First-principles data

MACE-MPA-0 (machine-learned potential) run on GeSc₂Te₂S₂ in I4̄m2 (remark: doubtful: the cell and its end members may not have kept one structure) finished: ΔE_mix vs. I4̄m2 GeSc₂Te₄ and I4̄m2 GeSc₂S₄ = 141.8 meV per atom